First-principles data

rev-vdW-DF2//r2SCAN+rVV10 predicts that HfCl4 adsorbed on a full inhibitor layer of aniline (bound by aniline → C6H6N* + ½ H2; 3.5 per nm²), less one molecule per cell, on tungsten (110) surface with an ordered (2×1) oxygen adlayer in three-fold hollows at half-monolayer coverage (1.70 nm² cell) (remark: not checked against measurements; the inhibitors move aside, over an unknown barrier) has a molecular adsorption energy (negative if bound) of -0.62 eV.

transition-state theory on optB88-vdW//r2SCAN+rVV10 predicts that the reaction SiH3(NSi2H6) → SiH3* + NSi2H6* at a full inhibitor layer of butanethiol (bound by BuSH → C4H9S* + ½ H2; 6.1 per nm²), less one molecule per cell, on bare Cu(111) (1.48 nm² cell, gas at 10 Pa) (remark: not checked against measurements; from a constrained structure, not a true saddle; includes a rearrangement of the surface; other bonds change too; the inhibitors move aside, over an unknown barrier; the product can fall back, so it assumes a further step that takes 1 s; with estimated vibrations) has a log10 of the net rate per site in s⁻¹, ignoring competing reactions (150 °C) of -32.2, a log10 of the net rate per site in s⁻¹, ignoring competing reactions (250 °C) of -29.0 and a log10 of the net rate per site in s⁻¹, ignoring competing reactions (350 °C) of -26.7.